At the PBEsol level, SrLaAsS (11-20) (R3m, rhombohedral) (8.6 Å film) shows a surface energy of 0.95 J/m².

At the r²SCAN level, HfZrCuSi4 (001) (Cmcm, orthorhombic) (5.5 Å film) shows a surface energy of 1.93 J/m².

At the r²SCAN level, Zr5Ru (110) (P4/mmm, tetragonal) (6.9 Å film) shows a surface energy of 1.64 J/m².

According to HSE06, the (001) surface of Ru2CoAl2 (I4/mmm) (14.0 Å film) (remark: doubtful: it includes the strain energy of another functional's geometry) has a surface energy of 1.27 J/m².